Simulation summary

Crystal	Space group	System	Method	Result
ThRu2Ge2	I4/mmm	-	GGA-PBEsol	C33 260.9 GPa; C44 76.66 GPa; polycrystalline Poisson's ratio ν (Hill average) 0.305; aggregate compressional wave velocity V_P 5.001 km s⁻¹; aggregate shear-wave velocity V_S 2.651 km s⁻¹; Debye temperature from elastic wave velocities 337.6 K
Nb3Se4	P63/m	-	GGA-PBEsol	C33 178.3 GPa; C44 68.66 GPa; polycrystalline Poisson's ratio ν (Hill average) 0.253; aggregate compressional wave velocity V_P 4.781 km s⁻¹; aggregate shear-wave velocity V_S 2.749 km s⁻¹; Debye temperature from elastic wave velocities 328.5 K
Ga2CO	P-6m2	-	GGA-PBEsol	C33 236.3 GPa; C44 101.2 GPa; polycrystalline Poisson's ratio ν (Hill average) 0.309; aggregate compressional wave velocity V_P 6.439 km s⁻¹; aggregate shear-wave velocity V_S 3.385 km s⁻¹; Debye temperature from elastic wave velocities 495.2 K
InLiSe	P4/mmm	-	GGA-PBE	C33 105.5 GPa; C44 4.21 GPa; polycrystalline Poisson's ratio ν (Hill average) 0.288
InS	P63/mmc	-	LDA	C33 44.23 GPa; C44 11.06 GPa; polycrystalline Poisson's ratio ν (Hill average) 0.279
KSnP	P63mc	on the lattice of KSnAs	r²SCAN	C33 36.48 GPa; C44 14.94 GPa; polycrystalline Poisson's ratio ν (Hill average) 0.195; aggregate compressional wave velocity V_P 3.733 km s⁻¹; aggregate shear-wave velocity V_S 2.297 km s⁻¹; Debye temperature from elastic wave velocities 238.5 K
LuBi2O4Cl	P4/mmm	-	GGA-PBEsol	C33 92.23 GPa; C44 24.81 GPa; polycrystalline Poisson's ratio ν (Hill average) 0.276; aggregate compressional wave velocity V_P 3.887 km s⁻¹; aggregate shear-wave velocity V_S 2.163 km s⁻¹; Debye temperature from elastic wave velocities 284.3 K
Ga3PAs2	P3m1	-	LDA	C33 162.9 GPa; C44 43.16 GPa; polycrystalline Poisson's ratio ν (Hill average) 0.245; empirically estimated Vickers hardness 7.360 GPa; aggregate compressional wave velocity V_P 5.330 km s⁻¹; aggregate shear-wave velocity V_S 3.099 km s⁻¹